DFT results

| Compound | Symmetry | Case | Functional | Remark | Result |
|---|---|---|---|---|---|
| VGe2 (vanadium digermanide) | I4/mmm | - | optPBE-vdW | - | average DOS within approximately ±0.2 eV of the Fermi level 0.435 states/eV per atom; mean Fermi velocity ⟨vF⟩ 4.770 10⁵ m/s |
| LaPd2Sb2 | Cmme | calcium-for-lanthanum substitution (Ca_La), 1-in-6 replacement | DFT-r2SCAN | - | average DOS within approximately ±0.4 eV of the Fermi level 0.396 states/eV per atom |
| chalcopyrite silver gallium sulfide(110) | I-42d | film 16.0 angstroms in thickness | PET-OMAD-S (machine-learned potential) | - | γ_surf 0.4 J m⁻² |
| Ba2SrMg | P4/mmm | - | DFT-PBEsol | - | K0 13 GPa |
| BaLaAu4 | - | thin film exposing the (11-20) face, film thickness ~7 Å, plane indexed on the ordered lattice | DFT-HSE06 | - | electron work function 3.3 eV |
| KSmF4 | Pnma | - | HSEsol | - | theoretical energy gap 5.4 eV |
| WMoS3Se | - | sheet | rev-vdW-DF2 | doubtful | ionization potential (IP) 5.6 eV |
| Hf2Ti3Al2C3 | R3m | neutral hafnium-site vacancy (V_Hf) (6-fold site), periodic cell with 40 atoms | r²SCAN+SOC | - | average DOS within approximately ±0.4 eV of the Fermi level 0.370 states/eV per atom |
| FrRb2TaTe4 | I-42m | neutral Ta vacancy, 32-atom cell, from the pure elements | r²SCAN+D3(BJ)-ATM | - | ΔEf 4.6 eV |
| CaSe2O5 | C2/c | - | BEEF-vdW | doubtful: it includes the strain energy of another functional's geometry | E_form -1.5 eV/atom |
| GaTaO4 (gallium tantalate) | Pnc2 | neutral tantalum-site vacancy (V_Ta), supercell size: 24 atoms, reference: pure elements | r²SCAN+D3(BJ)-ATM | - | ΔEf 18.2 eV |
| Sr2ScO3F | P4/nmm | neutral fluorine-site vacancy (V_F), supercell size: 28 atoms, reference: pure elements | SevenNet-l3i5 (machine-learned potential) | - | ΔEf 6.1 eV |
| BaRh2In | P63/mmc | - | r²SCAN+D3(BJ)-ATM | - | average DOS within approximately ±0.2 eV of the Fermi level 0.702 states/eV per atom |
| SrScAs(100) | I4/mmm | film 4.4 angstroms in thickness | DFT-HSE06 | doubtful: it includes the strain energy of another functional's geometry | γ_surf 0.8 J m⁻² |
| CaGa2SnO6 | R-3 | - | r²SCAN+D3(BJ)-ATM | - | theoretical energy gap 3.9 eV |
| Y3Ni6Al2 | Im-3m | Zr substituting for Y, 1 in 12 | DFT-r2SCAN | - | average DOS within approximately ±0.4 eV of the Fermi level 0.630 states/eV per atom |
| CaLaYAg | P4mm | - | r²SCAN+D3(BJ)-ATM | - | average DOS within approximately ±0.2 eV of the Fermi level 1.239 states/eV per atom |
| HfSTe | P-3m1 | bismuth-for-tellurium substitution (Bi_Te), 1-in-8 replacement | optB88-vdW | - | average DOS within approximately ±0.4 eV of the Fermi level 0.316 states/eV per atom |
| InGaAl4As6 | Cm | neutral arsenic-site vacancy (V_As) (site 1 of 6), supercell size: 36 atoms, reference: pure elements | vdW-DF-C09 | doubtful: it includes the strain energy of another functional's geometry | ΔEf 3.7 eV |
| TiSn3S4Te4 | C2/m | chlorine-for-sulfur substitution (Cl_S), 1-in-12 replacement | r²SCAN+SOC | doubtful: it includes the strain energy of another functional's geometry | ΔE_sub -1.0 eV |
| C15 TiCo2 | Fd-3m | lead-for-cobalt substitution (Pb_Co), 1-in-16 replacement | DFT-r2SCAN | doubtful: the cells may be in different spin or electronic states, so their differences needn't come from the stated change | lattice parameter a 6.796 angstrom; avg. dopant–NN distance (6 neighbors) 2.544 angstrom; atomic volume change ΔΩ/Ω0 10.24 % |
| Tl4ZrTe4 | C2/m | I substituting for Te (next to 4 Tl and 2 Zr), 1 in 12 | DFT-HSE06 | - | theoretical widest gap in the density of states around EF 0.939 eV; theoretical ε(lowest unoccupied) − ε(highest occupied) 0.000 eV |
| Ti4MoCo3(110) | P4/mmm | film 4.3 angstroms in thickness | r²SCAN+rVV10 | doubtful | average DOS within approximately ±0.2 eV of the Fermi level 0.943 states/eV per atom |
| Ca3RhZn3 | P-1 | zirconium-for-calcium substitution (Zr_Ca) (8-fold site), 1-in-12 replacement | DFT-r2SCAN | doubtful: it includes the strain energy of another functional's geometry | ΔE_sub 0.2 eV |